First-principles data

Crystal  Space group  Case  Method  Work function [eV]
OsP4Ru  #10  (110) facet, 10.1 Å film  r²SCAN  5.03